Calculated properties

At the DD-PBE0 on HSE06 geometries level, Mg_In-Sn_In in bixbyite In₂O₃ (Ia3̄) (charge +1, spin 1/2, on the In site with 6 O at a mean 2.18 Å and the In site with 6 O at a mean 2.19 Å, about C1 symmetry, nucleus: In with 5 O at 2.09 to 2.19 Å, 2.6 Å from the atom with the most spin) (remark: the isotropic part lacks core polarization) shows an isotropic hyperfine coupling constant a_iso for ¹¹⁵In of -181 MHz and an axial hyperfine parameter b for indium-115 (with A∥ = a + 2b) of 1.16 MHz.

At the r2SCAN on HSE06 geometries level, Si_In-V_P in InP (charge +1, spin 1/2, about Cs symmetry, nucleus: In with 4 P at 2.54 to 2.60 Å, 4.02 Å from the atom with the most spin) (remark: the isotropic part lacks core polarization; in a test radical the isotropic part was over 25% off the all-electron value) shows an isotropic hyperfine coupling constant a_iso for ¹¹⁵In of 160 MHz and an axial hyperfine parameter b for indium-115 (with A∥ = a + 2b) of 13.9 MHz.